[RPA@r2SCAN] Zr3Au [P4/mmm, #123]: heat of formation = -0.31 eV atom⁻¹
[DFT (r2SCAN)] SrMoS3 [Pm-3m, #221]: density of electronic states g(E) within roughly 0.2 eV on either side of the Fermi level = 0.504 states/eV per atom
[DFT (r2SCAN)] A-site-ordered spinel CuInCr4Se8, spins up-up-down-down: maximum local spin moment = 2.841 Bohr magnetons, ΔE relative to the FM-initialised state = 46.66 meV per Cr atom
[r2SCANh] CsInAs [C2/m]: calculated lowest direct band-gap energy E_dir = 1.588 eV
[DFT (r2SCAN)] HfAg5 [P4/mmm, #123]: density of electronic states g(E) within roughly 0.2 eV on either side of the Fermi level = 0.524 states/eV per atom
[DFT (r2SCAN)] MoPt3 [Pmmm]: average volume per atom = 15.2 A^3/atom
[PET-MAD-S 1.6 (machine-learned potential)] MgZn3SeTe3 [P3m1], on the lattice of MgCd3SeTe3: bulk modulus = 22 GPa
[PET-OMat-S (machine-learned potential)] BeTl2TiTe4 [Fmm2, #42]: heat of formation = -0.39 eV atom⁻¹
[DFT (r2SCAN)] Ti3SnO8 [P2, #3], +1.5% uniaxial strain along [100]: directionally averaged hole effective mass (harmonic mean) = 2.334 m0, energy difference ΔE with respect to the unstrained lattice = 1.407 meV atom⁻¹, applied uniaxial stress (σ > 0 for tension) = 2.978 GPa
[PET-MAD-S 1.6+D3(BJ) (machine-learned potential)] In3AlP3As [P3m1, #156], -1.5% biaxial strain in the (0001) plane: energy difference ΔE with respect to the unstrained lattice = 5.150 meV atom⁻¹, average in-plane normal stress (+ tensile, − compressive) = -2.275 GPa
[DFT (r2SCAN)] BeHg3S2Se2 [R3m, #160] (remark: without LO-TO splitting): highest-frequency Γ mode without LO–TO splitting = 595 cm^-1
[MACE-MPA-0 (machine-learned potential)] In2Ga3P4As [Cm, #8], +1% uniaxial strain along [100]: average volume per atom = 23.8 A^3/atom
[MACE-MPA-0 (machine-learned potential)] Sc3ZnC [Cmcm, #63]: bulk modulus = 72 GPa
[EAM (force field)] Fe5Ni2 [C2/m, #12]: G_H = 60.84 GPa, polycrystalline Young's modulus (Hill) = 161.6 GPa, ν (Hill average) = 0.328, polycrystalline longitudinal sound velocity = 5.423 km/s, S-wave velocity of the polycrystalline material = 2.743 km/s, Debye temperature Θ_D from the average sound velocity = 404.0 K
[DFT (PBEsol)] Mo4Ru3Al [Pmmm, #47]: density of electronic states g(E) within roughly 0.2 eV on either side of the Fermi level = 1.134 states/eV per atom
[PET-OMAD-S (machine-learned potential)] TaNbN [Cm], +1.5% biaxial strain in the (001) plane, other dimensions held: energy difference ΔE with respect to the unstrained lattice = 9.658 meV atom⁻¹, average in-plane normal stress (+ tensile, − compressive) = 7.599 GPa
[DFT (PBEsol)] MoRhCoCu [F-43m] (remark: not the ground state; without LO-TO splitting): highest-frequency Γ mode without LO–TO splitting = 230 cm^-1
[optPBE-vdW] TiIrCuIn [F-43m, #216], on the lattice of ZrIrCuIn: bulk modulus = 100 GPa
[DFT (r2SCAN)] Zr3VO [Cmcm, #63], spins ferromagnetic: density of electronic states g(E) within roughly 0.2 eV on either side of the Fermi level = 0.625 states/eV per atom, spin polarisation in the vicinity of the Fermi level = -15.47 %, maximum local spin moment = 1.969 Bohr magnetons
[optB88-vdW] VNi3Si2 [P-6m2]: density of electronic states g(E) within roughly 0.2 eV on either side of the Fermi level = 0.745 states/eV per atom
[SevenNet-l3i5 (machine-learned potential)] MnCo7 [Fm-3m], at 9 GPa: average volume per atom = 10.0 A^3/atom
[DFT (PBEsol)] AlNbCN [P-6m2]: average volume per atom = 9.9 A^3/atom
[hybrid DFT (HSE06)] IrCo8 [I4/mmm] (remark: doubtful: the cell isn't fully relaxed): calculated band-gap energy = 0.00 eV
[hybrid DFT (HSE06)] LiSc2BiO6 [R3, #146]: calculated lowest direct band-gap energy E_dir = 4.028 eV, directionally averaged hole effective mass (harmonic mean) = 1.897 m0